First-principles data

| Compound | Case | Method | Remark | Mean separation of the defect's magnesium atom from 4 neighbouring carbon atoms [angstrom] |
|---|---|---|---|---|
| 4H-silicon carbide | Ti_{Si}-Mg_{Si} pair, 4H polytype, 0 charge state, C1 symmetry | HSE06 at r2SCAN's lattice | the ground state's spin is unsure | 2.109 |